Simulation summary

Task: estimate the r²SCAN result for monoclinic Ba8Cu3Au intermetallic in C2/m.
Answer: density of states within about 0.4 eV of the Fermi level 0.917 states/eV per atom, highest zone-centre vibration of the computed cell 98.58 cm⁻¹ and energy of mixing from Ba2Cu and Ba2Au in the I4/mmm structure 0.361 meV/atom

Q: What does r²SCAN give for Ca4Sn2Te7Se in Pm (remark: doubtful)?
A: The density of states within about 0.4 eV of the Fermi level is 0.355 states/eV per atom.

Q: What does optB86b-vdW give for Ba2Sr2Mg4Si3Ge in I4mm?
A: The density of states within about 0.4 eV of the Fermi level is 0.155 states/eV per atom.

Task: estimate the r2SCAN+rVV10 result for tetragonal PdPtNi2GeSi in P4mm.
Answer: density of states within about 0.4 eV of the Fermi level 0.197 states/eV per atom

Q: What does PBEsol give for orthorhombic Al5N4P in Imm2?
A: The density of states within about 0.4 eV of the Fermi level is 0.076 states/eV per atom.

Task: estimate the rev-vdW-DF2 result for PtSSe in P3m1 (at 6 GPa).
Answer: density of states within about 0.4 eV of the Fermi level 0.248 states/eV per atom

Q: What does HSE06 give for W2Mo2GeSi7 in P4mm?
A: The density of states within about 0.4 eV of the Fermi level is 0.060 states/eV per atom.

Task: estimate the HSE06 result for monoclinic ordered Si0.25Ge0.75C in Pm.
Answer: density of states within about 0.4 eV of the Fermi level 0.178 states/eV per atom and highest zone-centre vibration of the computed cell 1381 cm⁻¹

Task: estimate the SCAN+rVV10 result for Be4TeO3 in P-43m.
Answer: density of states within about 0.4 eV of the Fermi level 0.112 states/eV per atom

Q: What does WC give for tetragonal PtZnAu2 intermetallic in I4/mmm?
A: The density of states within about 0.4 eV of the Fermi level is 0.315 states/eV per atom.

Task: estimate the HSE06 result for Ba3GaO5 in I4/mcm.
Answer: density of states within about 0.4 eV of the Fermi level 0.734 states/eV per atom

Q: What does vdW-DF2 give for monoclinic NbSnS4 (niobium tin sulfide) in C2/m?
A: The density of states within about 0.4 eV of the Fermi level is 0.371 states/eV per atom.